Computed values

Task: estimate the r2SCAN+rVV10 result for Cl8 Fr3 Pu2 (P-1).
Answer: spontaneous magnetization 0.27 T